- AlTi2N (P63/mmc), H_i migration, at the highest saddle for diffusion in three dimensions, H next to 1 N: r²SCAN minimum H-N distance 1.07 angstrom, distance from H to the nearest ideal N lattice site 0.97 angstrom, hydrogen hopping distance 4.08 angstrom
- AlTiN2 (I41/amd), bound H–vacancy pair, with the vacancy on the Al site,, H next to 1 N, one Ti atom moved from its own site to a site of Al: r²SCAN minimum H-N distance 1.03 angstrom, H–vacancy distance (vacancy on the nearest ideal Ti site) 1.00 angstrom